Simulation summary

At the r2SCAN level, RhMnP(001) (space group Pnma, #62) (film 14.0 angstroms in thickness) shows a total magnetic moment per atom of 1.20 Bohr magnetons per atom.
At the PET-MAD-S 1.6 (machine-learned potential) level, PdRh4Ti5(101) (space group P4/mmm, #123) (film 11.5 angstroms in thickness) shows a surface energy σ of 2.27 J/m².